Pt₂Sc₅Sb [I4/mcm]
functional: r²SCAN
electron population outside the atomic regions per formula unit: 0.19